First-principles data

| Formula | Symmetry | Theory | Remark | Result |
|---|---|---|---|---|
| Tm$_{2}$OS$_{2}$ | P2$_{1}$/c | r²SCAN | without LO-TO splitting | highest Γ-point phonon frequency 543 cm-1 |
| Bi2InO4F | C2/m | r²SCAN | has imaginary modes | largest imaginary phonon frequency -15 cm-1; phonon cutoff frequency 542 cm-1; highest long-wavelength LO phonon frequency ω$_{LO}$ 542 cm-1 |